Simulation summary

[r2SCAN] intermetallic ScZrTiIn (space group P4/nmm): electron occupation of the 5s subshell per indium atom = 1.2, barycentre of the filled part of the In 5s band referenced to the Fermi energy = -6.18 eV, electron occupation of the 5p subshell per indium atom = 2.7, barycentre of the filled part of the In 5p band referenced to the Fermi energy = -2.31 eV
[r2SCAN] ruthenium copper silicide (Ru5CuSi4) (space group P4/mmm): electron occupation of the 4d subshell per ruthenium atom = 7.6, barycentre of the filled part of the Ru 4d band referenced to the Fermi energy = -2.96 eV, electron occupation of the 3d subshell per copper atom = 9.6, barycentre of the filled part of the Cu 3d band referenced to the Fermi energy = -2.72 eV, electron occupation of the 3p subshell per silicon atom = 2.5, barycentre of the filled part of the Si 3p band referenced to the Fermi energy = -5.09 eV
[r2SCAN] intermetallic SrFeZnGa2 (space group P4/mmm): electron occupation of the 4p subshell per gallium atom = 2.6, barycentre of the filled part of the Ga 4p band referenced to the Fermi energy = -2.63 eV
[r²SCAN+rVV10] CH5N7O3 (space group C2/c): electron occupation of the 2p subshell per nitrogen atom = 3.1, centroid of the occupied N 2p PDOS (E_VBM = 0) = -5.36 eV
[r2SCAN] Ru5GeSi4 (space group P4/mmm): electron occupation of the 3p subshell per silicon atom = 2.5, barycentre of the filled part of the Si 3p band referenced to the Fermi energy = -5.61 eV
[r2SCAN] Ca2Zn2GeSi (space group P-6m2): electron occupation of the 3p subshell per silicon atom = 4.3, barycentre of the filled part of the Si 3p band referenced to the Fermi energy = -2.53 eV
[r²SCAN+U] Sr3Co2CmO8 (space group Cm): electron occupation of the 2p subshell per oxygen atom = 5.1, barycentre of the filled part of the O 2p band referenced to the Fermi energy = -2.58 eV
[r2SCAN] sodium copper zirconium sulfide (Na2Cu2Zr3S8) (space group C2/m): electron occupation of the 3d subshell per copper atom = 9.6, centroid of the occupied Cu 3d PDOS (E_VBM = 0) = -2.48 eV, electron occupation of the 4d subshell per zirconium atom = 2.7, electron occupation of the 3p subshell per sulfur atom = 4.8, centroid of the occupied S 3p PDOS (E_VBM = 0) = -3.09 eV